* SrHfV2O8 in C2/m, monoclinic, +1.5% uniaxial strain along [001], other dimensions held: GGA-PBEsol (remark: without LO-TO splitting) top zone-centre optical mode 958 cm^-1
* NaFeO6Br in P312, trigonal, on the lattice of NaFeO6I: MACE-MPA-0+D3(BJ) (machine-learned potential) lowest q = 0 optical phonon frequency ν_opt (minus sign if imaginary) 89.52 cm^-1
* CoIrSi4 in R-3m, rhombohedral: DFT-LDA formation energy -0.55 eV atom⁻¹
* AlB2N3 in Imm2, orthorhombic: HSE calculated smallest direct gap 4.824 eV
* In2N in R-3m: r2SCAN+D3(BJ) volume per atom 17.0 Å³/atom
* Sr3AsIBr2 in P4/mmm, tetragonal: DFT-LDA (remark: doubtful: it includes the strain energy of another functional's geometry) formation energy -1.94 eV atom⁻¹
* Tl4As3Bi in P-43m, cubic: r²SCAN volume per atom 33.3 Å³/atom
* Al4As3Bi in Amm2, orthorhombic, on the lattice of Ga4As3Bi: PET-OMAD-S (machine-learned potential) (remark: without LO-TO splitting) top zone-centre optical mode 355 cm^-1
* Ca2Sn2GeP in P4mm, tetragonal: PET-MAD-S 1.6 (machine-learned potential) lowest q = 0 optical phonon frequency ν_opt (minus sign if imaginary) 40.70 cm^-1
* V4C2SSe in P-6m2: MACE-MPA-0 (machine-learned potential) Hill shear modulus 95.19 GPa, VRH Young's modulus 236.2 GPa, elastic modulus C11 260.6 GPa, elastic modulus C12 66.46 GPa, elastic modulus C13 107.0 GPa, elastic modulus C33 293.2 GPa
* kesterite Cu2ZnSnSe4 in I-4, tetragonal, +1% biaxial strain in the (001) plane: GGA-PBEsol E(ε) − E(0) 0.995 meV/atom, ⟨σ∥⟩ (tension positive) 0.705 GPa
* CsScSSe in R3m, rhombohedral: GGA-PBEsol isotropically averaged refractive index n(λ → ∞) 2.568
* Ba3CuN2O in P4/mmm, tetragonal: SevenNet-0 (machine-learned potential) elastic modulus C44 14.74 GPa, Voigt-Reuss-Hill Poisson ratio ν_VRH 0.327, longitudinal sound velocity vl (polycrystalline) 3.901 km s⁻¹, polycrystalline transverse sound velocity 1.977 km s⁻¹, Debye temperature from elastic constants 234.4 K
* FrK4Br5 in Immm, orthorhombic: GGA-PBEsol (remark: without LO-TO splitting) top zone-centre optical mode 138 cm^-1
* Zn2SSe in I-42d, -0.5% biaxial strain in the (110) plane: HSE lowest q = 0 optical phonon frequency ν_opt (minus sign if imaginary) 79.95 cm^-1
* In2Al4N5P in P3m1, trigonal: PET-OMat-S (machine-learned potential) (remark: without LO-TO splitting) top zone-centre optical mode 766 cm^-1